{"formula": "Li₃Nb₄O₁₂", "sg": "P1", "xc": "r2SCAN", "ΔHf [eV/atom]": -2.66}
{"formula": "TiSb₂H", "sg": "R3m", "xc": "optB86b-vdW", "crystallographic density Dx [g/cm³]": 6.48, "formation energy ΔEcp relative to the most competing phases [meV per atom]": 100, "DOS at EF [per eV per atom]": 0.45}
{"formula": "As2Te2Se", "sg": "R-3m", "xc": "rev-vdW-DF2", "crystallographic density Dx [g/cm³]": 6.03, "formation energy ΔEcp relative to the most competing phases [meV per atom]": -15}
{"formula": "Sr₃Mo₂O₉", "sg": "C2/c", "xc": "HSE06", "computed electronic band gap [eV]": 4.03}
{"formula": "BaAl₂Ti₂O₈", "sg": "P3̄", "xc": "r2SCAN", "net magnetization [μB/atom]": 0.00}
{"formula": "stannite Cu2ZnGeS4", "sg": "I-42m", "xc": "r2SCAN", "κL along the highest-κ direction at 300 K (r2SCAN, BTE) [W/(m K)]": 9.76}
{"formula": "NbZn₂Al", "sg": "P4/mmm", "xc": "r2SCAN", "computed electronic band gap [eV]": 0.00}
{"formula": "Pd21Ge8", "sg": "I41/a", "xc": "r2SCAN+rVV10", "net magnetization [μB/atom]": 0.00}
{"formula": "CuZn₂V₂O₈", "sg": "P1̄", "xc": "Boltzmann equation in r2SCAN+U", "relative contribution of phonon coherences to the lattice thermal conductivity at 300 K (BTE, r2SCAN+U) [%]": 6.00, "r2SCAN+U average phonon linewidth-to-frequency ratio at 300 K [%]": 2.4}
{"formula": "Cu₂GaAlS₄", "sg": "I4̄", "xc": "HSE06", "HSE06 maximum zone-center phonon frequency without the non-analytical term correction [cm⁻¹]": 438, "Raman scattering efficiency of the strongest peak in the 150–450 cm⁻¹ range (HSE06) [10⁻⁹ per cm and steradian]": 1134.2, "HSE06-calculated total Raman efficiency S_tot in the 150–450 cm⁻¹ window without LO lines [10⁻⁹ per cm and steradian]": 1954.9, "area of the dominant Raman band in the 150–450 cm⁻¹ window normalised to the whole-spectrum area, from the HSE06 hybrid functional [%]": 57, "position of the strongest Raman peak between 150 and 450 cm⁻¹ (HSE06) [cm⁻¹]": 311}
{"formula": "GdNiO2", "sg": "C2/m", "xc": "r2SCAN+DMFT at 600 K with no U on the anions", "optical absorption edge of the insulator at α = 5 μm⁻¹ from dynamical mean-field theory [eV]": 3.1, "DMFT-calculated solar absorptivity of the insulator at a film thickness of 200 nm [%]": 17, "DMFT-calculated linear absorption coefficient for 633 nm light [per μm]": 1.8, "reflectance at a wavelength of 633 nm from dynamical mean-field theory [%]": 15, "paramagnetic band gap in the DMFT optical calculation [eV]": 1.8}
{"formula": "In₇GaSb₈", "sg": "F4̄3m", "xc": "r2SCAN+rVV10", "atomic volume [A^3/atom]": 33.9}